Calculated properties

Within PBEsol on r²SCAN geometries, Rh migration by the vacancy mechanism in NbN (space group P-6m2) (on Nb's site, paired with a vacancy of Nb, rich limits set by the pure elements or spontaneous vacancies, ignoring other compounds) (remark: the same calculation in r2SCAN missed its lab check; diffusion in real samples may be far faster) is found to have an activation energy for diffusion including vacancy formation in the niobium-rich limit of 5.88 eV and an activation energy for diffusion including vacancy formation in the nitrogen-rich limit of 3.22 eV.
Within optB86b-vdW on r²SCAN geometries, Au diffusion via vacancies in ScAl (space group Pm-3m) (substitutional on the Sc site, paired with a Sc vacancy, chemical potentials limited by the elemental phases or spontaneous vacancy formation, competing compounds neglected) (remark: the same calculation in r2SCAN missed its lab check; the whole cell distorts, so it may depend on the cell's size; an upper bound; diffusion in real samples may be far faster) is found to have an activation energy for diffusion including vacancy formation in the scandium-rich limit of 2.21 eV and an activation energy for diffusion including vacancy formation in the aluminum-rich limit of 1.26 eV.
Within DFT (r2SCAN), Ir diffusion via vacancies in Ti2AlC (space group P63/mmc) (replacing aluminum, with an aluminum-site vacancy as its partner) (remark: this method missed its lab check; diffusion in real samples may be far faster) is found to have an E_a for diffusion, equilibrium c_v, vs. bulk Al of 3.66 eV.
Hf diffusion via vacancies in Al (space group Fm-3m) (replacing aluminum, with an aluminum-site vacancy as its partner) was studied in optB86b-vdW on r²SCAN geometries (remark: the same calculation in r2SCAN missed its lab check on differences between solutes), where its intrinsic diffusion activation energy (equilibrium vacancies) equals 1.81 eV and its E_a for diffusion at constant c_v equals 1.29 eV.
Cu migration by the vacancy mechanism in Ni3Si (space group Pm-3m) (on Ni's site, paired with a vacancy of Ni, rich limits set by the pure elements or spontaneous vacancies, ignoring other compounds) was studied in RPBE on r²SCAN geometries (remark: the same calculation in r2SCAN missed its lab check; an upper bound; diffusion in real samples may be far faster), where its activation energy for diffusion including vacancy formation in the nickel-rich limit equals 2.27 eV and its activation energy for diffusion including vacancy formation in the silicon-rich limit equals 1.71 eV.
Within DFT (r2SCAN), Ca diffusion via vacancies in ZrSi2 (space group Cmcm) (substitutional on the Si site, bound to V_Si, lattice parameters c < a < b, chemical-potential bounds set by elemental phases or spontaneous vacancies, no competing compounds) (remark: this method missed its lab check; diffusion in real samples may be far faster) is found to have an activation energy for diffusion including vacancy formation in the zirconium-rich limit of 0.80 eV and an activation energy for diffusion including vacancy formation in the silicon-rich limit of 1.59 eV.
Au diffusion via vacancies in TaN (space group P-6m2) (substitutional on the N site, paired with a N vacancy, chemical potentials limited by the elemental phases or spontaneous vacancy formation, competing compounds neglected) was studied in optB86b-vdW on r²SCAN geometries (remark: the same calculation in r2SCAN missed its lab check; may not be converged with the cell's size; diffusion in real samples may be far faster), where its activation energy for diffusion including vacancy formation in the tantalum-rich limit equals 5.31 eV and its activation energy for diffusion including vacancy formation in the nitrogen-rich limit equals 7.98 eV.
Within DFT (r2SCAN), Re diffusion via vacancies in NiAl (space group Pm-3m) (substitutional on the Al site, paired with an Al vacancy, chemical potentials limited by the elemental phases or spontaneous vacancy formation, competing compounds neglected) (remark: this method missed its lab check; an upper bound; diffusion in real samples may be far faster) is found to have an activation energy for diffusion including vacancy formation in the nickel-rich limit of 2.93 eV and an activation energy for diffusion including vacancy formation in the aluminum-rich limit of 3.98 eV.
Ti diffusion via vacancies in Au (space group Fm-3m) (replacing gold, with a gold-site vacancy as its partner) was studied in RPBE on r²SCAN geometries (remark: the same calculation in r2SCAN missed its lab check on differences between solutes; sensitive to the numerical settings; a moment differs between the k-meshes), where its intrinsic diffusion activation energy (equilibrium vacancies) equals 1.34 eV and its E_a for diffusion at constant c_v equals 1.05 eV.
Ni diffusion via vacancies in Ag (space group Fm-3m) (replacing silver, with a silver-site vacancy as its partner) was studied in DFT (r2SCAN) (remark: this method missed its lab check on differences between solutes), where its intrinsic diffusion activation energy (equilibrium vacancies) equals 1.64 eV and its E_a for diffusion at constant c_v equals 0.80 eV.
Within PBEsol on r²SCAN geometries, Zr diffusion via vacancies in Ti5Si3 (space group P63/mcm) (substitutional on the Ti site, paired with a Ti vacancy, chemical potentials limited by the elemental phases or spontaneous vacancy formation, competing compounds neglected) (remark: the same calculation in r2SCAN missed its lab check; a structure wasn't relaxed in its final electronic state; diffusion in real samples may be far faster) is found to have an activation energy for diffusion including vacancy formation in the titanium-rich limit of 5.88 eV and an activation energy for diffusion including vacancy formation in the silicon-rich limit of 4.54 eV.
Within RPBE on r²SCAN geometries, Ge diffusion via vacancies in MoP (space group P-6m2) (substitutional on the P site, paired with a P vacancy, chemical potentials limited by the elemental phases or spontaneous vacancy formation, competing compounds neglected) (remark: the same calculation in r2SCAN missed its lab check; diffusion in real samples may be far faster) is found to have an activation energy for diffusion including vacancy formation in the molybdenum-rich limit of 3.33 eV and an activation energy for diffusion including vacancy formation in the phosphorus-rich limit of 4.58 eV.
Within DFT (r2SCAN), Ir diffusion via vacancies in TiB2 (space group P6/mmm) (substitutional on the Ti site, paired with a Ti vacancy, chemical potentials limited by the elemental phases or spontaneous vacancy formation, competing compounds neglected) (remark: this method missed its lab check; may not be converged with the cell's size; diffusion in real samples may be far faster) is found to have an activation energy for diffusion including vacancy formation in the titanium-rich limit of 9.87 eV and an activation energy for diffusion including vacancy formation in the boron-rich limit of 6.51 eV.
Within DFT (r2SCAN), Ti diffusion via vacancies in IrSi (space group Pnma) (Ir-site species + V_Ir pair, cell setting b < a < c, chemical-potential range cut off by elemental precipitation or spontaneous vacancies, stability against other compounds not imposed) (remark: this method missed its lab check; an upper bound; diffusion in real samples may be far faster) is found to have an activation energy for diffusion including vacancy formation in the iridium-rich limit of 4.86 eV and an activation energy for diffusion including vacancy formation in the silicon-rich limit of 3.40 eV.
Within RPBE on r²SCAN geometries, Zn migration by the vacancy mechanism in Ni2Al3 (space group P-3m1) (on Ni's site, paired with a vacancy of Ni, rich limits set by the pure elements or spontaneous vacancies, ignoring other compounds) (remark: the same calculation in r2SCAN missed its lab check; an upper bound; diffusion in real samples may be far faster) is found to have an activation energy for diffusion including vacancy formation in the nickel-rich limit of 4.44 eV and an activation energy for diffusion including vacancy formation in the aluminum-rich limit of 2.95 eV.
Within RPBE on r²SCAN geometries, Al migration by the vacancy mechanism in RuSi (space group Pm-3m) (on Si's site, paired with a vacancy of Si, rich limits set by the pure elements or spontaneous vacancies, ignoring other compounds) (remark: the same calculation in r2SCAN missed its lab check; diffusion in real samples may be far faster) is found to have an activation energy for diffusion including vacancy formation in the ruthenium-rich limit of 2.41 eV and an activation energy for diffusion including vacancy formation in the silicon-rich limit of 2.88 eV.